Calculated properties

HSE06 on r2SCAN geometries run on amorphous HfO2 with 6.7 OH per nm², recoil ejection of H from the surface, kick along the outward normal to the H atom, which has 1 H-O bond to the surface and is outermost, 1.19 nm² cell at 0 K (remark: not checked against measurements; a learned potential made the glass) finished: frozen-atom removal energy (to take neutral H far away with every atom frozen) = 5.14 eV
r2SCAN+rVV10 on r2SCAN geometries run on Cl-modified Al(111) (14.5 Cl nm⁻² added to the bare surface), recoil ejection of Cl from the surface, 0.83 nm² slab at 0 K, outermost Cl launched along the outward normal, 1 bond to substrate Al (remark: the same calculation in r2SCAN missed its lab check on differences between elements' cohesive energies) finished: frozen-atom removal energy (to take neutral Cl far away with every atom frozen) = 5.12 eV
r2SCAN+rVV10 on r2SCAN geometries run on Si(100)-(2×1):H surface (initially one H per dimer atom) with HF added at a coverage of 0.8 nm⁻², recoil ejection of H from the surface, outward normal impulse on the hydrogen atom, bound to 1 surface silicon atom and recessed 0.01 Å from the highest atom, 1.18 nm² simulation cell at 0 K (remark: the same calculation in r2SCAN missed its lab check on differences between elements' cohesive energies) finished: frozen-atom removal energy (to take neutral H far away with every atom frozen) = 3.52 eV
HSE06 on r2SCAN geometries run on H-passivated 2×1 Ge(100) surface with each dimer atom capped by a single H, recoil ejection of GeH from the surface, θ = 25° from the outward normal, φ random over open azimuths, GeH kicked as a whole, 3 Ge-Ge surface bonds, Ge 1.45 Å beneath the highest atom, 1.28 nm² cell, T = 0 K (remark: the same calculation in r2SCAN missed its lab check on differences between elements' cohesive energies) finished: frozen-atom removal energy (to take neutral GeH far away with every atom frozen) = 5.93 eV